KRb₃Ni₂O₄ in Amm2 by PBE+U => largest local spin magnetic moment μ_spin 1.536 Bohr magnetons
MgVCrO4 in Imma by GGA-PBEsol => largest local spin magnetic moment μ_spin 2.642 Bohr magnetons
NaCrSe₂ in R3̄m by HSEsol => largest local spin magnetic moment μ_spin 3.249 Bohr magnetons; vs measured: ordered moment 2.3 μB (for Cr, neutron diffraction)
Ga6AsN5 in P31m, Pb substituting for Ga (site 2 of 3), 1 in 18 by GGA-PBE => largest local spin magnetic moment μ_spin 0.143 Bohr magnetons